Calculated properties

At the PBE level, a neutral vacant S site in a sheet of GeS (32-atom cell) shows a thickness d from the bottommost to the topmost atom of 2.591 Å, a mean radial displacement of the defect's first coordination shell (positive outward) of -0.401 Å and a maximum displacement of a host atom from its unrelaxed position of 0.558 Å.

According to PBEsol, substitutional Sn on the Sb site in a sheet of InSbSe$_2$Te (14.3% Sn) has a thickness d from the bottommost to the topmost atom of 6.894 Å, an average distance from the impurity site to the 6 nearest atoms of 2.948 Å and a ΔA$_{atom}$/A$_{atom}$ of -0.849 %.

At the PBEsol level, a neutral Se vacancy (next to 3 Ti) in a sheet of Ti3SnSe8 (36-atom cell) shows a thickness d from the bottommost to the topmost atom of 3.258 Å, a mean radial displacement of the defect's first coordination shell (positive outward) of 0.473 Å and a maximum displacement of a host atom from its unrelaxed position of 0.474 Å.

At the PBE level, a neutral Bi-on-Te antisite (next to 1 Bi and 2 Sb) in a sheet of BiSbTe$_3$ (20-atom cell) shows a thickness d from the bottommost to the topmost atom of 7.657 Å, a mean radial displacement of the defect's first coordination shell (positive outward) of -0.064 Å and a maximum displacement of a host atom from its unrelaxed position of 0.135 Å.

At the r²SCAN level, substitutional N on the C site in a sheet of CIY (25% N) shows a thickness d from the bottommost to the topmost atom of 6.970 Å, a mean distance between the dopant and the closest atom of 1.350 Å and a ΔA$_{atom}$/A$_{atom}$ of 0.409 %.

According to PBEsol, substitutional Te on the Br site in a sheet of AuBr (12.5% Te) has a thickness d from the bottommost to the topmost atom of 4.168 Å, an average distance from the impurity site to the 2 nearest atoms of 2.540 Å and a ΔA$_{atom}$/A$_{atom}$ of 1.748 %.

According to PBEsol, a neutral Ga-on-Te antisite (next to 3 Ga) in a sheet of ordered Ga$_{0.5}$Al$_{0.5}$Te (under -0.8% of biaxial strain in its plane, 36-atom cell) has a thickness d from the bottommost to the topmost atom of 5.172 Å, a mean radial displacement of the defect's first coordination shell (positive outward) of 0.102 Å and a maximum displacement of a host atom from its unrelaxed position of 0.146 Å.

According to PBEsol, a neutral vacant Te site (site 1 of 6) in a sheet of Bi$_3$SbTe$_6$ (20-atom cell) has a thickness d from the bottommost to the topmost atom of 7.422 Å, a mean radial displacement of the defect's first coordination shell (positive outward) of -0.084 Å and a maximum displacement of a host atom from its unrelaxed position of 0.251 Å.

At the PBEsol level, substitutional vanadium on the W site in a sheet of S$_2$W (14.3% V) shows a thickness d from the bottommost to the topmost atom of 3.131 Å, an average distance from the impurity site to the 6 nearest atoms of 2.344 Å and a ΔA$_{atom}$/A$_{atom}$ of 0.217 %.

According to PBEsol, a neutral vacant Se site (next to 1 Bi and 5 Sb) in a sheet of BiSb$_3$Se$_3$Te$_3$ (20-atom cell) has a thickness d from the bottommost to the topmost atom of 7.076 Å, a mean radial displacement of the defect's first coordination shell (positive outward) of -0.130 Å and a maximum displacement of a host atom from its unrelaxed position of 0.277 Å.

At the PBE level, a neutral vacant Sb site (next to 1 Se and 5 Te) in a sheet of BiSbSeTe$_2$ (20-atom cell) shows a thickness d from the bottommost to the topmost atom of 7.729 Å, a mean radial displacement of the defect's first coordination shell (positive outward) of -0.025 Å and a maximum displacement of a host atom from its unrelaxed position of 1.368 Å.

At the PBEsol level, a neutral vacant Zr site (site 1 of 2) in a sheet of HfS$_8$TaZr$_2$ (24-atom cell) shows a thickness d from the bottommost to the topmost atom of 3.029 Å, a mean radial displacement of the defect's first coordination shell (positive outward) of 0.018 Å and a maximum displacement of a host atom from its unrelaxed position of 0.179 Å.

At the PBE+D3(BJ) level, a 2D sheet of orthorhombic FH$_3$O (space group Pnma) (1 layer) shows a thickness d from the bottommost to the topmost atom of 1.780 Å, a lattice constant a of 4.125 Å and a cell parameter along the b axis of 6.764 Å.

According to PBEsol, a neutral S-on-Ta antisite in a sheet of S$_2$Ta (36-atom cell) has a thickness d from the bottommost to the topmost atom of 3.358 Å, a mean radial displacement of the defect's first coordination shell (positive outward) of 0.105 Å and a maximum displacement of a host atom from its unrelaxed position of 0.239 Å.

According to PBEsol, a neutral Mo vacancy (next to 2 S, 2 Se and 2 Te) in a sheet of Mo3SSe3Te2 (27-atom cell) has a thickness d from the bottommost to the topmost atom of 3.772 Å, a mean radial displacement of the defect's first coordination shell (positive outward) of -0.136 Å and a maximum displacement of a host atom from its unrelaxed position of 0.519 Å.

According to PBE, a neutral vacant F site in a sheet of CdF$_2$ (36-atom cell) has a thickness d from the bottommost to the topmost atom of 2.108 Å, a mean radial displacement of the defect's first coordination shell (positive outward) of 0.142 Å and a maximum displacement of a host atom from its unrelaxed position of 0.201 Å.